AlAs₈Ga₇ (space group F-43m, #216), tantalum on the aluminum site, an ordered alloy / HSE06 (remark: spin-orbit coupling matters here, and is left out; less sure for a partly filled d or f shell; a charge may not be stable) / (+/2+) CTL above the VBM: 0.16 eV / (+/2+) CTL below the CBM: 1.32 eV
gallium nitride, pair made of iron on the gallium site and interstitial nitrogen, net spin 4 μB at charge 0 and 3 μB at charge -1 / r²SCAN (remark: this method missed its lab check) / (-/0) CTL above the VBM: 2.29 eV / (-/0) CTL below the CBM: 0.08 eV
CuAu-ordered AlAs₂Ga (space group P-4m2, #115), silicon in an interstitial position, an ordered alloy / G₀W₀@r2SCAN + r2SCAN relaxation energies (remark: a lower state may be missing; a charge may not be stable; not converged with the cell's size; not checked against measurements) / (-/0) CTL above the VBM: 1.86 eV / (2-/-) CTL above the VBM: 1.83 eV
Ge₄SSe₃ (space group P-1, #2), iodine on the sulfur site, an ordered alloy / HSE06 + a hydrogenic model with r2SCAN's band mass (remark: this method missed its lab check) / (0/+) CTL above the VBM: 1.45 eV / (0/+) CTL below the CBM: 0.01 eV
Zn4SeS3 (space group P-43m), interstitial Ta, an ordered alloy / DD-RSH-CAM (remark: a lower state may be missing; spin-orbit coupling matters here, and is left out; less sure for a partly filled d or f shell; a charge may not be stable; this method missed its lab check) / (3+/4+) CTL above the VBM: 0.07 eV / (3+/4+) CTL below the CBM: 3.63 eV
ferroelectric orthorhombic hafnium oxide, tungsten on the hafnium site, net spin 0 μB at charge +2 and 1 μB at charge +1 / HSE06 / (+/2+) CTL above the VBM: 3.00 eV / (+/2+) CTL below the CBM: 3.09 eV
HZO (space group Pc, #7), pair made of tantalum on the hafnium site and hydrogen in an interstitial position, net spin 0 μB at charge -2 and 1 μB at charge -3 / HSE06 / (3-/2-) CTL above the VBM: 5.15 eV / (3-/2-) CTL below the CBM: 0.47 eV
magnesium oxide, gold on the magnesium site, net spin 1 μB at charge 0 and 0 μB at charge -1 / HSE06 / (-/0) CTL above the VBM: 3.42 eV / (-/0) CTL below the CBM: 3.12 eV
Aurivillius-phase strontium bismuth tantalate (space group Cmc2₁, #36), silver on the bismuth site / HSE06 (remark: less sure for a partly filled d or f shell; the host's gap is unsure) / (2+/3+) CTL above the VBM: 0.93 eV / (2+/3+) CTL below the CBM: 2.83 eV / (0/2+) CTL above the VBM: 0.99 eV / (0/2+) CTL below the CBM: 2.77 eV / (2-/0) CTL above the VBM: 1.41 eV / (2-/0) CTL below the CBM: 2.34 eV
substitutional Ti at the W site in a freestanding 2H-WS₂ monolayer under a compressive biaxial strain of 2% / rev-vdW-DF2 (remark: depends on the cell's size; such values missed their lab check) / (0/+) CTL above the VBM: -0.23 eV / (0/+) CTL below the CBM: 2.10 eV / (+1/0) charge transition level relative to the vacuum level: -6.07 eV
diamond cubic Si (space group Fd-3m), Sb on Si's site next to interstitial C, net spin 1 μB at charge 0 and 0 μB at charge -1 / HSE06 / (-/0) CTL above the VBM: 1.06 eV / (-/0) CTL below the CBM: 0.08 eV
bixbyite indium oxide (space group Ia-3, #206), pair made of molybdenum on the indium site and nitrogen on the oxygen site, in its lowest form at each charge / DD-r2SCAN (remark: its two charges lie on unlike sites or axes; not checked against measurements) / (+/2+) CTL above the VBM: 2.55 eV / pressure coefficient of the (+2/+1) transition level relative to the valence band maximum: -12 meV/GPa / ∂(E_CBM − ε(+2/+1))/∂P: 47 meV/GPa